Simulation summary

[Ziman's formula (on r2SCAN's electron-phonon coupling, with PBEsol's spin-orbit correction)] Ta3Ru2 in P4/m, spin-orbit: if heavy: relative increase in electron-phonon resistivity with temperature at 300 K in r²SCAN (spin-orbit correction included, if any) = 0.350 % per K
[r²SCAN] hexagonal silver monochloride in P6₃/mmc: density = 5.56 g/cm3, formation energy ΔEcp relative to the most competing phases = -47 meV per atom, cohesive energy (E_coh) = 2.72 eV/atom; vs measured: AgCl (Fm-3m): cohesive energy = 533.3 kJ/mol, or 2.7636 eV per atom (enthalpy of atomisation at 298 K); AgCl (cerargyrite, Fm-3m): density = 5.56 g/cm³ (given as specific gravity)
[r²SCAN] triclinic MgNb₆O₁₆ in P1: heat of formation = -2.87 eV/atom
[r²SCAN] tetragonal Dy₂NiCu₃Si₄ in P4̄m2: heat of formation = -0.70 eV/atom
[r2SCAN+rVV10] Tl3ScSi2Te6 in P-31c, temperature: 300: lattice thermal conductivity along the most conductive direction at 300 K (BTE, r2SCAN) = 0.51 W/(m·K), Tr(κL)/3 of the isotopically pure material at 300 K (BTE, r2SCAN functional) = 0.47 W/(m·K), four-phonon scattering fraction for heat-carrying modes at 300 K from the Boltzmann transport equation with r2SCAN = 12.0 %, r2SCAN BTE mean free path Λ50 at 50% thermal conductivity accumulation at 300 K = 20.4 nm, r2SCAN-BTE κl ∥ a at 300 K = 0.51 W/(m·K), b-axis lattice thermal conductivity at 300 K from the Boltzmann transport equation with r2SCAN = 0.51 W/(m·K)
[HSE06+D3] GaOCl in Pbca (remark: relaxed again to a c axis 10% shorter than its try's): highest zone-centre vibrational wavenumber from HSE06, excluding the LO shift = 744 cm⁻¹, HSE06 IR intensity ratio I_max/ΣI = 30 %, IR intensity of the strongest mode (HSE06) = 342 km/mol per formula unit, volume-normalized sum of all IR mode intensities calculated with HSE06 = 19.17 km/mol per Å³, ν (strongest IR line, HSE06) = 589 cm⁻¹
[r²SCAN] Ag3AsS4 in Pmn21: magnetic moment = 0.00 μ_B/atom
[r²SCAN] monoclinic dibarium trisilicate in P2₁, (102) slab: surface formation energy = 0.79 J/m^2
[r2SCAN+rVV10] tetragonal SnTe₃ in P4/mmm, (113) slab: surface formation energy = 0.36 J/m^2
[r²SCAN] LiCoB4 in Pbam, (021) surface: surface formation energy = 1.87 J/m^2
[HSE06] NaGa3SnP4 in P3m1: calculated smallest direct band-gap energy Eg,dir = 1.71 eV, density = 3.99 g/cm3, formation energy ΔEcp relative to the most competing phases = 22 meV per atom
[r2SCAN+rVV10] orthorhombic Rb₂PdBi₂ in Cmcm: heat of formation = -0.46 eV/atom
[r2SCAN+rVV10] Tl3LaS3 in R-3, (0001) surface: surface formation energy = 0.17 J/m^2
[r²SCAN] monoclinic Sc₁₇Ti₁₈N₃₆ in C2/m: mean imaginary relative permittivity ε″ due to interband transitions in the 800–2500 nm range = 4.6, mean absorption cross section per unit volume of a small sphere in water at wavelengths from 700 to 1350 nm = 24.0 μm² per μm³, mean absorption cross section per unit volume of a small sphere in water at wavelengths from 400 to 700 nm = 13.9 μm² per μm³
[r2SCAN+U] tetragonal Cu₂HfO₄ in I4₁/a (remark: the magnetic order is undecided): magnetic moment = 0.00 μ_B/atom
[HSE06 with spin-orbit coupling where it matters, at 300 K] tetragonal Zn₂SnON₂ in I4̄m2: hole density-of-states effective mass (HSE06) = 2.58 m0